Computed values

When Sr4Ta2O9 (space group P-3c1) is calculated with r2SCANh, the electronic dielectric constant is 3.44, the wavenumber of the lowest optical phonon at the Γ point is 53 cm^-1 and the top of the phonon spectrum at Γ with the LO–TO correction applied is 770 cm^-1.
When Ba4Hf3O10 (space group I4/mmm) is calculated with r²SCAN, the electronic dielectric constant is 4.21, the wavenumber of the lowest optical phonon at the Γ point is 52 cm^-1 and the top of the phonon spectrum at Γ with the LO–TO correction applied is 710 cm^-1.
When strontium zirconate (space group #62) is calculated with PBE0, the electronic dielectric constant is 4.00, the wavenumber of the lowest optical phonon at the Γ point is 94 cm^-1 and the top of the phonon spectrum at Γ with the LO–TO correction applied is 799 cm^-1.
We ran r2SCANh on TaCuO<sub>3</sub> (space group #12) and found that its electronic dielectric constant is 4.43, its wavenumber of the lowest optical phonon at the Γ point is 46 cm^-1 and its top of the phonon spectrum at Γ with the LO–TO correction applied is 973 cm^-1.
We ran r²SCAN on ordered CdSiAs<sub>1.5</sub>P<sub>0.5</sub> (space group #5) and found that its electronic dielectric constant is 10.89, its wavenumber of the lowest optical phonon at the Γ point is 55 cm^-1, its top of the phonon spectrum at Γ with the LO–TO correction applied is 467 cm^-1 and its maximum eigenvalue of the total (electronic + ionic) static dielectric tensor is 13.6.
We ran r2SCAN0 on Dy3TaO7 (space group C2221) and found that its electronic dielectric constant is 3.84, its wavenumber of the lowest optical phonon at the Γ point is 75 cm^-1 and its top of the phonon spectrum at Γ with the LO–TO correction applied is 924 cm^-1.
We ran B3LYP on CdZn2O3 (space group Cc) and found that its electronic dielectric constant is 4.20, its wavenumber of the lowest optical phonon at the Γ point is 72 cm^-1 and its top of the phonon spectrum at Γ with the LO–TO correction applied is 541 cm^-1.
When ZrSi<sub>2</sub>O<sub>6</sub> (space group #15) is calculated with r2SCANh, the electronic dielectric constant is 2.86, the wavenumber of the lowest optical phonon at the Γ point is 79 cm^-1 and the top of the phonon spectrum at Γ with the LO–TO correction applied is 1226 cm^-1.
When monoclinic MoY<sub>2</sub>O<sub>6</sub> is calculated with HSE, the electronic dielectric constant is 4.06, the wavenumber of the lowest optical phonon at the Γ point is 91 cm^-1 and the top of the phonon spectrum at Γ with the LO–TO correction applied is 912 cm^-1.
We ran HSE06, on the structure from r2SCAN on NiMg<sub>5</sub>O<sub>6</sub> (space group #12) and found that its electronic dielectric constant is 3.24.
When Zr<sub>3</sub>SiO<sub>8</sub> (space group #121) is calculated with r²SCAN, the electronic dielectric constant is 4.62, the wavenumber of the lowest optical phonon at the Γ point is 131 cm^-1, the top of the phonon spectrum at Γ with the LO–TO correction applied is 926 cm^-1 and the mean polar phonon frequency is 201 cm^-1.
We ran HSE06, on the structure from r2SCAN+U on MoLaO<sub>4</sub> (space group #15) and found that its electronic dielectric constant is 4.63.